When BaCuSb2 (P4/nmm) is calculated with r²SCAN+rVV10, the average Bader volume of Ba is 27.6 Å³, the average Bader volume of Cu is 15.7 Å³ and the average Bader volume of Sb is 35.4 Å³.